Computed values

Calculations on ScNiP (Pnma) with r2SCAN+rVV10 yield a ρ_calc of 5.43 g/cc, an energy above the convex hull of competing phases of -75 meV atom⁻¹, a cohesive energy of the solid of 5.52 eV per atom and a density of states at the Fermi level of 0.05 per eV per atom. With r2SCAN, we obtain for BiO₆Ra₂Ta (R-3) a ρ_calc of 9.54 g/cc and a cohesive energy of the solid of 5.73 eV per atom.